First-principles data

Compound  Space group  Theory  Largest static d for like polarisations [pm/V]  Powder-averaged static d [pm/V]
Cs<sub>2</sub>BeTiO<sub>4</sub>  #216  r²SCAN, static, by perturbation theory  5.52  4.04
cristobalite-type phosphorus oxynitride  #24  r²SCAN, static, by perturbation theory  2.83  2.07